Within DFT-LDA, MoSeTe (P-6m2) is found to have a bulk modulus of 49 GPa.